La2TaO4Cl3 (Pmmn) | DFT-r2SCAN | oxygen 2p occupation number per atom: 4.8 | band center ε_2p − E_VBM of occupied O states: -2.07 eV | chlorine 3p occupation number per atom: 5.4 | band center ε_3p − E_VBM of occupied Cl states: -1.39 eV
CH6CaN2O10Re2 (P-1) | DFT-HSE06 | calculated minimum direct band gap: 4.83 eV | calculated band gap including spin-orbit coupling: 4.77 eV | calculated minimum direct band gap with spin-orbit coupling: 4.80 eV